TASK run on O_i near the a-HfO2/a-Al2O3 interface, inside the amorphous HfO2 film, 5.8 Å off interface 1, +2 state bonded to 3 hafnium and 1 oxygen, -2 state bonded to 4 hafnium (remark: one site in one model; shallow levels aren't counted; includes a wider rearrangement of the stack; the defect moves or rebonds away from this site; its depth differs with its charge) finished: preferred charge state for a Fermi level at the valence band top of amorphous HfO2 = 2 e, thermodynamically stable charge state for EF at the a-HfO2 CBM = -2 e